Computed values

With r²SCAN+rVV10, we obtain for substitutional Mo on the Bi site (Mo<sub>Bi</sub>) in tellurobismuthite (dibismuth tritelluride) a Mo–Te nearest-neighbour bond length for charge 0 of 2.84 Å and an off-center distance of the Mo dopant, charge state 0 of 0.24 Å.